{"compound": "Mg2CdHg2Te5", "space_group": "R3m", "method": "DFT (LDA)", "formation energy [eV per atom]": -0.46}
{"compound": "yttrium zinc silicide (YZn2Si)", "space_group": "Amm2", "method": "r²SCAN+SOC", "formation energy [eV per atom]": -0.42}
{"compound": "tantalum hydride (TaH)", "space_group": "Cccm", "method": "vdW-DF3-opt2", "formation energy [eV per atom]": -0.19}
{"compound": "Ca2PtAu intermetallic", "space_group": "Amm2", "method": "RPA@r²SCAN", "formation energy [eV per atom]": -0.82}
{"compound": "ordered InP0.5As0.375Sb0.125", "space_group": "P3m1", "method": "DFT-HSE06", "formation energy [eV per atom]": -0.30}
{"compound": "zirconium tungsten carbide (Zr2W2C3)", "space_group": "Imm2", "method": "r²SCAN+D3(BJ)-ATM+SOC", "formation energy [eV per atom]": -0.41}
{"compound": "hafnium tin oxide (HfSn3O8)", "space_group": "P2", "method": "MACE-MPA-0 (machine-learned potential)", "formation energy [eV per atom]": -2.27}
{"compound": "Nb5VCN5", "space_group": "P3m1", "method": "DFT-r2SCAN", "formation energy [eV per atom]": -1.13}
{"compound": "Zr3SSe5", "space_group": "P31m", "method": "SCAN", "remark": "doubtful: it includes the strain energy of another functional's geometry", "formation energy [eV per atom]": -1.60}
{"compound": "Na2MgC2O6", "space_group": "R-3m", "method": "DFT-HSE06", "formation energy [eV per atom]": -1.96}
{"compound": "zinc tin arsenide (ZnSnAs2)", "space_group": "R3m", "method": "AM05", "remark": "doubtful: it includes the strain energy of another functional's geometry", "formation energy [eV per atom]": -0.13, "measured": "ZnSnAs2 (I-42d): formation enthalpy -58.6 kJ/mol"}
{"compound": "ordered Zn2Ta0.5Nb0.5N3", "space_group": "Cm", "method": "DFT-PBEsol", "formation energy [eV per atom]": -0.54}
{"compound": "yttrium iridium silicide (YIrSi3)", "space_group": "I4mm", "method": "DFT-r2SCAN", "formation energy [eV per atom]": -0.84}
{"compound": "CsSiH2", "space_group": "C2", "method": "optB88-vdW", "formation energy [eV per atom]": -0.20}
{"compound": "BiTaO4", "space_group": "P2/c", "method": "DFT-PBEsol", "formation energy [eV per atom]": -2.27}
{"compound": "magnesium cadmium zinc telluride (MgCd2Zn3Te6)", "space_group": "Cm", "method": "r²SCAN+D3(BJ)-ATM", "formation energy [eV per atom]": -0.60}
{"compound": "La2CuZn", "space_group": "R3m", "method": "HSE06+D3(BJ)", "remark": "doubtful: it relaxed to a cell whose proportions differ from the given one's by over 8%", "formation energy [eV per atom]": -0.16}
{"compound": "IrCu2Al intermetallic", "space_group": "I4/mmm", "method": "WC", "formation energy [eV per atom]": -0.23}
{"compound": "Ti3Ir2NiZnAl2", "space_group": "Amm2", "method": "DFT-HSE06", "formation energy [eV per atom]": -0.82}
{"compound": "ordered Ta0.75Nb0.25As", "space_group": "C2", "method": "r²SCAN+SOC", "formation energy [eV per atom]": -0.68}
{"compound": "CoNi2Mn intermetallic", "space_group": "R-3m", "method": "DFT-HSE06", "formation energy [eV per atom]": -0.01}
{"compound": "silver zinc germanide (Ag4Zn2Ge)", "space_group": "Cmmm", "method": "r²SCAN+SOC", "remark": "doubtful: it includes the strain energy of another functional's geometry", "formation energy [eV per atom]": 0.09}
{"compound": "strontium platinum hydride (Sr2PtH4)", "space_group": "I4/mmm", "method": "DFT-r2SCAN", "formation energy [eV per atom]": -0.71}
{"compound": "ReFePd intermetallic", "space_group": "P3m1", "method": "DFT-r2SCAN", "remark": "not the ground state; doubtful", "formation energy [eV per atom]": 0.37}
{"compound": "SrH2PbO2BrCl", "space_group": "Cm", "method": "RPA@r²SCAN", "formation energy [eV per atom]": -1.75}
{"compound": "ordered Cs0.5Rb0.5KSe", "space_group": "P4mm", "method": "r²SCAN+D3(BJ)", "formation energy [eV per atom]": -1.30}
{"compound": "ordered In0.5Al0.5As0.5Sb0.5", "space_group": "P2221", "method": "GAM", "formation energy [eV per atom]": 0.13}
{"compound": "NiZnAl", "space_group": "Imma", "method": "DFT-r2SCAN", "formation energy [eV per atom]": -0.33}
{"compound": "beta-BiAsO4", "method": "DFT-PBEsol", "formation energy [eV per atom]": -1.39, "measured": "BiAsO4 (phase not stated): formation enthalpy -795.21 kJ/mol (298.15 K)"}
{"compound": "zirconium niobium tungsten nitride (Zr3Nb2WN6)", "space_group": "P3m1", "method": "DFT-PBEsol", "formation energy [eV per atom]": -1.36}
{"compound": "K2SCl6", "space_group": "Fm-3m", "method": "DFT-PBEsol", "formation energy [eV per atom]": -1.10}
{"compound": "In2BAlSb2P2", "space_group": "P1", "method": "DFT-r2SCAN", "formation energy [eV per atom]": -0.17}